DFT results

Formula	Space group	Case	Theory	Result
RuTi	#221	on the lattice of ZrRu	GGA-PBE	density of states within about 0.2 eV of the Fermi level 0.296 states/eV per atom; mean Fermi velocity 4.970 10⁵ m/s; shear modulus (Hill average) 60.28 GPa; Young's modulus (Hill average) 146.9 GPa; elastic constant C11 218.4 GPa; elastic constant C12 21.25 GPa
Cd3Se2Te2Zn	#6	-2.25% biaxial strain in the (001) plane	GGA-PBEsol	hole mass (harmonic mean over directions) 0.160 m_e; energy relative to the unstrained cell 7.176 meV/atom; mean in-plane stress, positive in tension -1.674 GPa
P4Si3	#176	at 1 GPa	GGA-PBE	change in volume -1.292 %
Co3Fe2Mn	#47	-	MEAM (force field)	shear modulus (Hill average) 52.43 GPa; Young's modulus (Hill average) 144.3 GPa; Poisson's ratio (Hill average) 0.376; longitudinal speed of sound in a polycrystal 5.652 km/s; transverse speed of sound in a polycrystal 2.517 km/s; elastic Debye temperature 374.8 K